First-principles data

crystal & symmetry & system & functional & E_surf [J m⁻²] \\
\hline
(0 0 1) SnS₂ surface & Fd3̄m & t_film = 5.3 Å & r²SCAN & 0.38 \\